Formula  System  Method  Remark  Core-level O 1s binding energy (from the vacuum level of the adsorbate-free surface, calibrated to one measured line) [eV]  Core-level O 1s binding-energy shift (relative to the substrate's own line) [eV]
hydroxylated (001) face of monoclinic-phase HfO₂ bearing 7.6 bridging OH groups per square nanometer  O atom (bonded to H and C; donating an H bond to O) of intact adsorbed acetylacetone (enol), adsorption density 0.95 nm⁻²  PBEsol ΔSCF on r²SCAN+rVV10 geometries  its lab check passed, but had no case like this; at best metastable, as a reacted form is lower  537.98  2.57